Calculated properties

formula & space group & system & theory & near-Fermi-level density of states (DOS, window half-width ≈ 0.2 eV) [states/eV per atom] \\
\hline
Ti3Fe2Zn & P4/mmm & at 7.5 GPa & r²SCAN+rVV10 & 0.321 \\